Simulation summary

According to r2SCAN+rVV10 with HSE06 band edges, the Bi(0001)/monolayer SnO contact (remark: this method failed a lab check: a barrier's change between two contacts, against spectra) has a Schottky barrier height for electrons of 1.786 eV and a Schottky barrier height for holes of 2.202 eV.
According to r2SCAN with HSE06 band edges, V2C on top of InAlAs2(001) (remark: this method failed its lab check) has a Schottky barrier height for electrons of 0.45 eV and a Schottky barrier height for holes of 0.91 eV.
At the r2SCAN+rVV10 with HSE06 band edges level, Pd(001) on top of tetragonal zirconia-structured ZrO2(101) shows a Schottky barrier height for electrons of 2.24 eV.
According to r2SCAN with HSE06 band edges, C49-TiSi2 on top of Si(100), with Zr segregated at the interface (remark: this method failed its lab check) has a Schottky barrier height for electrons of 0.53 eV and a Schottky barrier height for holes of 0.59 eV.
At the r2SCAN with HSE06 band edges level, Nb3Au on top of c-BN(001) (remark: this method failed its lab check) shows a Schottky barrier height for electrons of 3.51 eV and a Schottky barrier height for holes of 2.27 eV.
According to r2SCAN+rVV10 with HSE06 band edges, Fm-3m ErSb(100) on Pca21 HfO2(100) (remark: this method failed a lab check: a barrier's change between two metals on one substrate; 4f levels left out) has a Schottky barrier height for electrons of 1.52 eV and a Schottky barrier height for holes of 4.52 eV.
At the r2SCAN with HSE06 band edges level, Gd3Si5 on top of AlN(000-1) (remark: this method failed its lab check; 4f levels left out) shows a Schottky barrier height for electrons of 2.43 eV and a Schottky barrier height for holes of 3.18 eV.
At the r2SCAN with HSE06 band edges level, ZrSi on top of H-terminated diamond(100) (remark: this method failed its lab check) shows a Schottky barrier height for electrons of 4.43 eV and a Schottky barrier height for holes of 0.87 eV.
According to r2SCAN with HSE06 band edges, CoSi on top of Si(111), with As segregated at the interface (remark: this method failed its lab check) has a Schottky barrier height for electrons of 0.18 eV and a Schottky barrier height for holes of 0.94 eV.
At the r2SCAN+rVV10 with HSE06 band edges level, Ir(111) on top of MoO3(100) shows a Schottky barrier height for electrons of 0.41 eV.
According to r2SCAN+rVV10 with HSE06 band edges, monolayer GaSe on Bi(01-12) (remark: this method failed a lab check: a barrier's change between two contacts, against spectra) has a Schottky barrier height for electrons of 0.818 eV and a Schottky barrier height for holes of 2.17 eV.
According to r2SCAN+rVV10 with HSE06 band edges, TaAs2(100) [C2/m] on a Si3N4(10-10) [P31c] substrate (remark: this method failed a lab check: a barrier's change between two metals on one substrate) has a Schottky barrier height for electrons of 4.13 eV and a Schottky barrier height for holes of 2.01 eV.
At the r2SCAN with HSE06 band edges level, AuCu on top of ZnTe(110) (remark: this method failed its lab check) shows a Schottky barrier height for electrons of 1.18 eV and a Schottky barrier height for holes of 0.78 eV.
At the r2SCAN with HSE06 band edges level, ScPd on top of 6H-SiC(000-1) (remark: this method failed its lab check) shows a Schottky barrier height for electrons of 1.64 eV and a Schottky barrier height for holes of 1.27 eV.
At the r2SCAN+rVV10 with HSE06 band edges level, Pt(111) [Fm-3m] on a Mg4Ta2O9(0001) [P-3c1] substrate (remark: this method failed a lab check: a barrier's change between two metals on one substrate) shows a Schottky barrier height for electrons of 3.73 eV and a Schottky barrier height for holes of 2.15 eV.
At the r2SCAN with HSE06 band edges level, Tl on top of BAs(110) (remark: this method failed a lab check: a barrier's change between two contacts on one III–V crystal; this method failed a lab check: a barrier's change between two nitrides or other such compounds on Si or Ge) shows a Schottky barrier height for electrons of 1.58 eV and a Schottky barrier height for holes of 0.18 eV.
According to hybrid DFT (HSE06), B in place of Ge at the interface of PdGe(001) on Ge(111) (1.2×10¹⁴ per cm²) (remark: an idealized interface; the same calculation in r2SCAN failed its lab check) has an n-type SBH of 0.61 eV and a p-type Schottky barrier height of 0.14 eV.
At the r2SCAN with hybrid band edges level, the a-Sr0.9Ta0.1O1.15/4H-SiC insulator-semiconductor interface (remark: a learned potential made the glass; this method failed a lab check: barrier for electrons) shows a CBO (insulator − the semiconductor) of -0.43 eV.
According to r2SCAN+rVV10 with HSE06 band edges, P63/mmc Mg(10-10) on C2/m As2Te3(100) (remark: this method failed a lab check: a barrier's change between two metals on one substrate) has a Schottky barrier height for electrons of 0.13 eV and a Schottky barrier height for holes of 0.53 eV.
According to hybrid DFT (HSE06), gallium substitution for indium at the TiN(001)/InP(001) interface (1.43×10¹⁴ per cm²) (remark: the Fermi level reaches a band edge; an idealized interface; the same calculation in r2SCAN failed its lab check on Si and Ge) has an n-type SBH of 0.03 eV and a p-type Schottky barrier height of 1.32 eV.
According to r2SCAN+rVV10 with HSE06 band edges, WN(10-10) [P-6m2] on a HgCdTe2(001) [P-4m2] [zincblende (100)] substrate (remark: this method failed a lab check: a barrier's change between two metals on one substrate) has a Schottky barrier height for electrons of 0.37 eV and a Schottky barrier height for holes of 0.06 eV.
According to r2SCAN with HSE06 band edges, Sr on top of InP(100) (remark: this method failed a lab check: a barrier's change between two contacts on one III–V crystal; this method failed a lab check: a barrier's change between two nitrides or other such compounds on Si or Ge) has a Schottky barrier height for electrons of 0.01 eV and a Schottky barrier height for holes of 1.32 eV.
At the r2SCAN+rVV10 with HSE06 band edges level, Cu2GeTe3(010) [Imm2] on an InGaSb2(001) [P-4m2] [zincblende (100)] substrate (remark: this method failed a lab check: a barrier's change between two metals on one substrate) shows a Schottky barrier height for electrons of 0.37 eV and a Schottky barrier height for holes of -0.25 eV.
According to r2SCAN+rVV10 with HSE06 band edges, Zr5Al3C(10-10) [P6_3/mcm] on a NiFe2O4(100) [Imma] [spinel (110)] substrate (remark: this method failed a lab check: a barrier's change between two metals on one substrate) has a Schottky barrier height for electrons of 0.81 eV and a Schottky barrier height for holes of 1.70 eV.